α-cristobalite SiO$_2$(101) slab bearing 4.9 single silanols (≡Si-OH) per square nanometer of surface, band of the Si-O stretch of OH bonded to Hf and Si (one mode per cell) at the reacting site before the step O-Hf(NEtMe)(OH)2* + H2O → O-Hf(OH)3* + HNEtMe (earlier: Hf(NEtMe)4 binds at O-H and loses NEtMe as HNEtMe, then H2O replaces the grafted group's NEtMe with OH, releasing HNEtMe (twice)), 1.6 nm² supercell by rev-vdW-DF2 (remark: such values missed their lab check in r2SCAN+rVV10) → ν̃_harm 829 cm-1
HfO$_2$ (Pca2$_1$, no. 29), $\mathrm{Sc_{Hf}}$-$\mathrm{H_{i}}$ associate, charge -2, C1 symmetry, local vibrational mode: the highest of 3 by r2SCAN → ν$_{harm}$ 1567 cm-1, harmonic LVM frequency ω after D-for-H substitution at the defect 1119 cm-1
hydroxylated (0001) surface of hexagonal La$_2$O$_3$ with 10.0 OH groups per square nanometer, band of the bend of OH bonded to Hf and two La (the 4th highest in wavenumber of 4 such; one mode per cell) at the reacting site after the step O-HfCl3* + H2O → O-HfCl2(OH)* + HCl (earlier: HfCl4 binds at O-H and loses Cl as HCl), 1.2 nm² supercell by r²SCAN+rVV10 (remark: such values missed their lab check in r2SCAN+rVV10; one of several forms of this termination; the product may have lower forms; less sure, as it couples to atoms that were held) → ν̃_harm 560 cm-1, ν̃_harm with H replaced by ²H 428 cm-1
adsorbate-free Ru(0001), band of the antisymmetric Ru-C stretch of CH2 bonded to three Ru (mixed with the twist of CH2 bonded to three Ru; the higher in wavenumber of 2 such; one mode per cell) at the reacting site after the step Me* → CH2* + H* (earlier: Me is adsorbed alone), 1.0 nm² supercell by PBEsol (remark: such values missed their lab check in r2SCAN+rVV10; the product may have lower forms) → ν̃_harm 379 cm-1
β-Si$_3$N$_4$(0001) with surface densities of 6.0 nm⁻² for NH$_2$ and 6.0 nm⁻² for NH, band of the rock of NH2 bonded to Si (one mode per cell) at the reacting site after the step N-HfCl3* + N2H4 → N-HfCl2(NHNH2)* + HCl (earlier: HfCl4 binds at N-H and loses Cl as HCl), 1.5 nm² supercell by rev-vdW-DF2 (remark: such values missed their lab check in r2SCAN+rVV10; the product may have lower forms; less sure, as it couples to atoms that were held) → ν̃_harm 831 cm-1
hydroxylated α-Al$_2$O$_3$(0001) slab bearing 15.3 bridging OH per square nanometer of surface, band of the rock of CH2 bonded to two C (the lower in wavenumber of 2 such; one mode per cell) at the reacting site after the step Ru(chd)(CO)3 → Ru(chd)(CO)2* + CO (chd = 1,3-cyclohexadiene), 1.4 nm² supercell by rev-vdW-DF2 (remark: such values missed their lab check in r2SCAN+rVV10; the product may have lower forms) → ν̃_harm 794 cm-1
bare GaN(10-10), band of the antisymmetric N-C stretch of CH3 bonded to N (mixed with the rock of CH3 bonded to N; the higher in wavenumber of 2 such; 2 modes per cell) at the reacting site after the step Hf(NMe2)4 → Hf(NMe2)3* + NMe2*, 1.0 nm² cell by r²SCAN+rVV10 (remark: the product may have lower forms) → intensity-weighted harmonic frequency ΣI_iω_i/ΣI_i 1141 cm-1
bare amorphous InGaZnO4, band of the rock of CH3 bonded to two Zn (mixed with the motion of the slab's own bonds; the lower in wavenumber of 2 such; one mode per cell) at the reacting site after the step AlMe2* → AlMe* + Me* (earlier: AlMe3 monomer dissociates at its bond to Me), 1.2 nm² cell by PBEsol (remark: such values missed their lab check in r2SCAN+rVV10; one small patch, and a learned potential made the glass; the product may have lower forms) → ν̃_harm 586 cm-1
adsorbate-free Mo(110), band of the antisymmetric C-H stretch of CH3 bonded to three Mo (the higher in wavenumber of 2 such; one mode per cell) at the reacting site after the step AlMe3 → AlMe2* + Me*, 1.1 nm² supercell by PBEsol (remark: such values missed their lab check in r2SCAN+rVV10; the product may have lower forms) → ν̃_harm 2734 cm-1
wurtzite AlN (P6$_3$mc, no. 186), $\mathrm{B_{Al}}$-$\mathrm{Hf_{Al}}$ associate, charge +1, C1 symmetry, local vibrational mode: the highest of 2, mainly a stretch of N-B, in a phonon gap by r2SCAN (remark: its lab check passed, but had no case like this) → ν$_{harm}$ 604 cm-1
zircon-type ZrSiO$_4$, $\mathrm{P_{Si}}$-$\mathrm{H_{i}}$ associate, charge -2, C1 symmetry, local vibrational mode: the 2nd highest of 2, a bend or wag of H across its bond to P by RPBE at r²SCAN's lattice (remark: the structure may be metastable in r2SCAN) → ν$_{harm}$ 1441 cm-1
bixbyite In$_2$O$_3$ (Ia-3, no. 206), $\mathrm{N_{O}}$-$\mathrm{Ti_{In}}$ associate, charge +3, C1 symmetry, local vibrational mode: the 2nd highest of 2 found about its light atoms, mainly a stretch of Ti-N by r2SCAN (remark: its lab check passed, but had no case like this; may lie within the host's longitudinal optical band) → ν$_{harm}$ 642 cm-1, ν̃_harm (¹⁴N → ¹⁵N at the defect's N) 639 cm-1, harmonic vibrational wavenumber for ⁴⁶Ti replacing ⁴⁸Ti at an Ti site 1.98 Å from the defect's N 644 cm-1
clean 2×1-reconstructed Si(001) surface, band of the symmetric stretch of H bonded to Ge and Si (one mode per cell) at the reacting site after the step Ge2H6(g) → Ge2H5* + H* (at neighbouring atoms of two dimers in one row (bare Si and bare Ge)), 2.4 nm² supercell by r²SCAN+rVV10 (remark: the product may have lower forms) → ν̃_harm 935 cm-1, ν̃_harm with H replaced by ²H 666 cm-1
clean Ge(001)-2×1, band of the symmetric Si-Cl stretch of Cl bonded to Si (one mode per cell) at the reacting site after the step SiH2Cl2(g) → SiHCl2* + H* (at the two atoms of one dimer (bare Ge and bare Ge)), 2.6 nm² cell by rev-vdW-DF2 (remark: the product may have lower forms) → ν̃_harm 491 cm-1
cubic Sc2O3 (Ia-3), interstitial H, charge -1, C3 symmetry, local vibrational mode: the 2nd highest of 2 by RPBE at r²SCAN's lattice → vibrational wavenumber in the harmonic approximation using a cell with 80 sites and a single k point 932 cm-1
adsorbate-free Ir(111), band of the umbrella of CH3 bonded to Al (one mode per cell) at the reacting site before the step Cl* + AlMe2* → AlMe2Cl (earlier: AlMe2Cl monomer dissociates at its bond to Cl), 1.0 nm² supercell by rev-vdW-DF2 (remark: such values missed their lab check in r2SCAN+rVV10) → ν̃_harm 1164 cm-1
adsorbate-free W(110), band of the umbrella of CH3 bonded to C (the higher in wavenumber of 2 such; one mode per cell) at the reacting site after the step Ru(dmbd)(CO)3 → Ru(dmbd)(CO)2* + CO* (dmbd = 2,3-dimethylbutadiene), 1.1 nm² supercell by r²SCAN+rVV10 (remark: such values missed their lab check in r2SCAN+rVV10; the product may have lower forms) → ν̃_harm 1392 cm-1
hydroxylated bixbyite Y2O3(111), with 3.1 bridging OH per nm², gain peak (mostly the symmetric C-H stretch of CH3 bonded to Si; the lower in wavenumber of 2 such) in the infrared difference spectrum (after less before, reacting groups only, field normal to the surface, 20 cm-1 line width) of the step O-H* + SiMe3(NMe2) → O-SiMe3* + HNMe2, 1.9 nm² cell by r²SCAN+rVV10 (remark: such values missed their lab check in r2SCAN+rVV10; the product may have lower forms) → ν̃_harm 2949 cm-1
CaF2 (Fm-3m), interstitial H, charge +1, D2h symmetry, local vibrational mode: the 2nd highest of 3, a bend or wag of H across its bonds to F and F by HSE06 at r²SCAN's lattice → ν$_{harm}$ 1654 cm-1
monoclinic ZrO2 (P21/c), Hf on Zr's site next to N on O's site, charge +4, at a 3-fold site of O, C1 symmetry, local vibrational mode: the highest of 2 by RPBE at r²SCAN's lattice (remark: its lab check passed, but had no case like this) → ν$_{harm}$ 1086 cm-1